Within r2SCAN meta-GGA, PtHg7 (Fm-3m) is found to have a ρ of 15.04 g/cm^3, a ⟨d_NN⟩ of 3.149 Å, a lattice constant a of 8.906 Å and an average distance from the Hg site to its 12 nearest neighbors of 3.149 Å.
BeMg3S4 (I-42m, #121) was studied in r2SCAN meta-GGA, where its ρ equals 2.148 g/cm^3, its ⟨d_NN⟩ equals 2.260 Å, its lattice constant a equals 5.477 Å, its c equals 10.83 Å and its average distance from the Mg site to its 4 nearest neighbors equals 2.442 Å.
Within r2SCAN meta-GGA, WPtNi2Ge2 (P4mm, #99) is found to have a ρ of 13.05 g/cm^3, a ⟨d_NN⟩ of 2.408 Å, a lattice constant a of 3.648 Å, a c of 6.133 Å and an average distance from the Pt site to its 13 nearest neighbors of 2.862 Å.
Within r2SCAN meta-GGA, NiGa2P3 (Cm, #8) is found to have a ρ of 4.325 g/cm^3, a ⟨d_NN⟩ of 2.245 Å, a lattice constant a of 6.511 Å, a b-axis length of 11.22 Å, a c of 6.497 Å and a β (conventional cell) of 109.7 °.
Experimentally, RhAl (Pm-3m) has a density of 8.1 g/cm³ (X-ray). RhAl (P213, #198) was studied in r2SCAN meta-GGA, where its ρ equals 7.854 g/cm^3, its ⟨d_NN⟩ equals 2.503 Å, its lattice constant a equals 4.789 Å and its average distance from the Rh site to its 13 nearest neighbors equals 2.741 Å.
Ca3FeRuSe8 (R3m, #160) was studied in r2SCAN meta-GGA, where its ρ equals 4.532 g/cm^3, its ⟨d_NN⟩ equals 2.426 Å, its lattice constant a equals 6.667 Å, its c equals 25.95 Å and its average distance from the Se site to its first coordination shell equals 2.284 Å.
Within HSE06 hybrid DFT, Na6PNbS8 (P-4m2, #115) is found to have a ρ of 1.332 g/cm^3, a ⟨d_NN⟩ of 2.394 Å, a lattice constant a of 9.704 Å, a c of 6.863 Å and an average distance from the Na site to its first coordination shell of 2.964 Å.
Mg3PN3 (P63/mmc, #194) was studied in DFT (PBEsol), where its ρ equals 2.659 g/cm^3, its ⟨d_NN⟩ equals 1.872 Å, its lattice constant a equals 3.525 Å, its c equals 16.94 Å and its average distance from the P site to its 2 nearest neighbors equals 1.640 Å.